Compound & Method & Remark & Result \\
\hline
cubic BAs(110)/orthorhombic Sr$_{3}$P$_{4}$(100) interface & r²SCAN+rVV10 & - & smallest cross-interface atomic separation 1.90 Å; interfacial dipole 0.95 eV \\
cubic HoTl(100)/tetragonal PdSe(001) interface & r²SCAN+rVV10 & this method failed a lab check: work of separation & work of interfacial separation 4.41 J m-2 \\
Nb3Mg on amorphous Al2O3 & r²SCAN with HSE06 band edges & a learned potential made the glass; doubtful & hole barrier height 4.751 eV \\
Ga(010) on ZrO2(001) (tetragonal zirconia structure) & r²SCAN+rVV10 & this method failed a lab check: a work of adhesion's change between two substrates & work of separation (WoS) 0.94 J m-2; work of adhesion (lesser of the work of separation and twice the metal surface energy) 0.94 J m-2; wetting angle 107 degrees \\
Hf2Ga on β-Ga2O3(100) & r²SCAN with HSE06 band edges & this method failed its lab check & electron barrier height 0.03 eV; hole barrier height 4.16 eV \\
LaRu2 on InAlAs2(110) & r²SCAN with HSE06 band edges & this method failed its lab check & electron barrier height 0.24 eV; hole barrier height 1.12 eV \\
I41/amd ZrSiO4(100) on P4mm PbTiO3(100) & r²SCAN+rVV10 with HSE06 band edges & - & valence band offset (ZrSiO$_{4}$ relative to PbTiO$_{3}$) -1.24 eV; conduction band offset (ZrSiO$_{4}$ relative to PbTiO$_{3}$) 2.39 eV \\
VN/BAs(110) contact & r²SCAN with HSE06 band edges & this method failed a lab check: a barrier's change between two contacts on one III–V crystal; this method failed a lab check: a barrier's change between two nitrides or other such compounds on Si or Ge & electron barrier height 1.55 eV; hole barrier height 0.21 eV \\
F-43m GaP(100) on I-42d ZnSnP2(100), fit 3 & r²SCAN+rVV10 & - & min. cross-interface atomic distance 2.34 Å \\
Al0.5Ga0.5N/GaN on Al0.3125Ga0.6875N(0001) & HSE06+SOC & this method failed a lab check: barrier for holes & valence band offset (Al$_{0.5}$Ga$_{0.5}$N relative to GaN) -0.411 eV \\
crystalline HfWN$_{2}$/a-ZrO$_{2}$ & DFT-r2SCAN & a learned potential made the glass & separated-electrode WF 4.429 eV; unrelaxed work of separation 1.526 J m-2 \\
Pm-3m TbMg(110) on R-3 TiNb3O6(10-11) & r²SCAN+rVV10 & - & smallest cross-interface atomic separation 2.21 Å; interfacial dipole -0.39 eV \\
crystalline OsRu/a-HfO$_{2}$, with 4.5 O/nm² at the interface & r²SCAN with HSE06 band edges & a learned potential made the glass; doubtful & hole barrier height 2.718 eV \\
orthorhombic MgGeN$_{2}$(120)/tetragonal CaMoO$_{4}$(101) interface & r²SCAN+rVV10 & - & work of interfacial separation 1.16 J m-2; smallest cross-interface atomic separation 1.87 Å; interfacial dipole 1.68 eV \\
α2-Ti$_{3}$Al(0001)/cubic CoCr$_{2}$O$_{4}$(111) interface & r²SCAN+rVV10 & this method failed a lab check: work of separation & work of interfacial separation 3.99 J m-2 \\
chalcopyrite AgAlTe$_{2}$(110)/cubic CdSe(110) interface & r²SCAN+rVV10 & - & work of separation (WoS) 0.87 J m-2; min. cross-interface atomic distance 2.42 Å; interfacial dipole 0.00 eV \\
Al(001)/LiCl(001) & r²SCAN+rVV10 with HSE06 band edges & - & electron barrier height 4.11 eV \\
cubic SrS(100) with a rock-salt NdN(100) overlayer & r²SCAN+rVV10 with HSE06 band edges & 4f levels left out & valence band offset (NdN relative to SrS) 1.35 eV; conduction band offset (NdN relative to SrS) -1.57 eV \\
HfRu/InGaAs$_{2}$(001) contact & r²SCAN with HSE06 band edges & this method failed its lab check & electron barrier height 0.00 eV; hole barrier height 0.52 eV \\
tetragonal BaAl$_{2}$Te$_{4}$(100) with a stannite Ag$_{2}$ZnSnS$_{4}$(103) overlayer & r²SCAN+rVV10 with HSE06 band edges & - & valence band offset (Ag$_{2}$ZnSnS$_{4}$ relative to BaAl$_{2}$Te$_{4}$) 0.38 eV; conduction band offset (Ag$_{2}$ZnSnS$_{4}$ relative to BaAl$_{2}$Te$_{4}$) -0.30 eV \\
cubic Rb$_{2}$PbCl$_{6}$(110) with a tetragonal AlInP$_{2}$(100) [zincblende (110)] overlayer & r²SCAN+rVV10 with HSE06 band edges & - & valence band offset (AlInP$_{2}$ relative to Rb$_{2}$PbCl$_{6}$) 1.85 eV; conduction band offset (AlInP$_{2}$ relative to Rb$_{2}$PbCl$_{6}$) 1.76 eV \\
Ru(0001)/β-gallia-structured Al$_{2}$O$_{3}$(100) & r²SCAN+rVV10 & - & interface spacing 2.43 Å \\
trigonal SiTe$_{2}$(0001)/monoclinic In$_{2}$Ge$_{2}$O$_{7}$(010) & r²SCAN+rVV10 with HSE06 band edges & this method failed a lab check: a barrier's change between two metals on one substrate & electron barrier height 1.34 eV; hole barrier height 2.54 eV \\
NbSn/a-HfSiO$_{4}$ & DFT-r2SCAN & a learned potential made the glass & separated-electrode WF 4.515 eV; unrelaxed work of separation 0.274 J m-2 \\
hexagonal Yb$_{3}$Si$_{5}$(10$\bar{1}$0)/wurtz-stannite Cu$_{2}$CdSiSe$_{4}$(010) interface & r²SCAN+rVV10 & this method failed a lab check: work of separation & work of interfacial separation 1.27 J m-2 \\
Ni(111)/AlF$_{3}$(11$\bar{2}$0) & r²SCAN+rVV10 & - & interface spacing 2.40 Å \\
ZrNi$_{2}$Si$_{2}$/α-Ga$_{2}$O$_{3}$(0001) contact & DFT-r2SCAN & - & specific interface energy γ$_{i}$ -1.93 J m-2 \\
Cmcm BaPdS2(010) on P21/c SrNb2O6(101) & r²SCAN+rVV10 & - & work of interfacial separation 0.78 J m-2; smallest cross-interface atomic separation 2.63 Å; interfacial dipole -1.31 eV \\
Ni(001)/YTaO$_{4}$($\bar{1}$11) & r²SCAN+rVV10 with HSE06 band edges & - & electron barrier height 1.90 eV \\
orthorhombic BaAg$_{2}$(011)/hexagonal BeO(10$\bar{1}$0) interface & r²SCAN+rVV10 & this method failed a lab check: work of separation & work of interfacial separation 0.77 J m-2 \\
hexagonal Zr$_{5}$Ge$_{3}$(10$\bar{1}$0)/tetragonal InGaSb$_{2}$(100) [zincblende (110)] interface & r²SCAN+rVV10 & this method failed a lab check: work of separation & work of interfacial separation 2.22 J m-2 \\
I-42m Cu2CdSnS4(001) on Pbca PdS2(001) & r²SCAN+rVV10 & - & work of interfacial separation 0.48 J m-2; smallest cross-interface atomic separation 2.30 Å; interfacial dipole 0.18 eV \\